Q: What does r²SCAN give for MgZnO2 (Pmc21) (temperature: 300)?
A: The lattice thermal conductivity along c at 300 K by the Boltzmann equation in r2SCAN is 32.51 W/(m K).